| Compound | Symmetry | System | Theory | Calculated band gap [eV] |
|---|---|---|---|---|
| NiPtF6 | R-3 | (10-10)-plane biaxial strain: +1.5%, cell clamped out of plane | B1WC | 3.6 |
| Ta2W3Ti4 | P-3m1 | - | HISS | 0.0 |
| Ag2CdSiSSe3 | Cm | - | HSE12 | 1.8 |
| ordered Ba0.5Sr0.5In2O4 | Pm | - | HSE06 hybrid DFT | 3.6 |